Computed values

YRh2NiB (P2/m, #10), Ag-on-Ni substitution, substituted fraction x = 1/6
functional: PBEsol
density of states within about 0.4 eV of the Fermi energy: 0.299 states/eV per atom

Ag2SO3(001) slab (P21/c, #14), 14.1 Å thin film
functional: r2SCAN
ionization energy: 6.21 eV